Simulation summary

Na4Cr3VO8 (space group R-3m, no. 166) | r²SCAN+U | effective mass of electrons in the (001) plane 7.2 mₑ | c-axis electron effective mass 33 mₑ